Computed values

Calculations on Ga replacing Tl in gold thallium sulfide AuTlS₂ [P4/mbm] (1 in every 8 substituted) with hybrid DFT (HSE06) yield a calculated widest gap near the Fermi level of 0.544 eV and a calculated gap between filled and empty levels of 0.544 eV.
Calculations on the (1 1 0) facet of titanium vanadium carbide TiVC [I4₁md] (8.5 Å thick) with hybrid DFT (HSE06) yield a work function of 4.2 eV.
With TM, we obtain for the titanium niobium antimonide Ti₂NbSb [P4/mmm] (remark: doubtful: it includes the strain energy of another functional's geometry) a formation energy of -0.4 eV/atom.
With DFT (r2SCAN), we obtain for a neutral Ta vacancy in KTaN2 [I-42d] (32-atom cell) a mean outward shift of the defect site's first shell of neighbours of 0.189 Å and a largest shift of a host atom of 0.546 Å.
Calculations on the calcium iridium oxide CaIrO₄ [P2₁/c] with MACE-MPA-0 (machine-learned potential) yield a shear modulus (Hill average) of 49.76 GPa, a Young's modulus (Hill average) of 129.0 GPa, a Poisson's ratio (Hill average) of 0.297, a longitudinal speed of sound in a polycrystal of 5.087 km/s, a transverse speed of sound in a polycrystal of 2.735 km/s and an elastic Debye temperature of 393.6 K.
With DFT (r2SCAN), we obtain for Cu replacing Zn (site 3 of 4) in ordered Cd₀.₅Zn₀.₅S₀.₈₇₅Se₀.₁₂₅ [P3m1] (1 in every 12 substituted) a substitution energy of 2.0 eV.
With r2SCAN+rVV10, we obtain for a neutral vacancy on the Mo sublattice in W₂MoSe₂Te₄ [P3m1] (36-atom simulation cell) a mean outward shift of the defect site's first shell of neighbours of -0.083 Å and a largest shift of a host atom of 0.104 Å.
Calculations on a neutral vacancy on the Al sublattice (next to 1 N) in Al₃N₂As [P6₃mc] (48-atom simulation cell) with EV93 yield a density of states within about 0.4 eV of the Fermi level of 0.073 states/eV per atom.